Ta2NbN3 (tantalum niobium nitride) (#44) was studied in PBEsol, where its lattice constant a equals 5.792 Å, its b-axis length equals 8.984 Å, its lattice parameter c equals 5.186 Å, its volumetric mass density equals 12.23 g/cm^3, its average nearest-neighbor distance equals 2.074 Å and its minimum distance between any two atoms equals 2.033 Å.
NaLiTa2O6 (R3) was studied in MACE-MPA-0+D3(BJ) (machine-learned potential), where its volume equals 11 Å3/atom.
Within r2SCAN, the (010) surface plane of In5P2AsSb2 (#8) (6.5 Å slab) is found to have a specific surface energy of 0.6 J/m².
BaFe2Se3 (barium iron selenide) (#62) was studied in r2SCAN (remark: not the ground state; doubtful: it includes the strain energy of another functional's geometry), where its formation energy from the elements equals -1.0 eV atom⁻¹.